- rhombohedral CrGaO3 [R3c, No. 161], neutral Ga antisite on the Cr site (Ga_Cr), supercell size: 40 atoms: DFT (PBEsol) total spin magnetic moment of the cell 21 μ_B, maximum site-projected spin moment 2.823 μ_B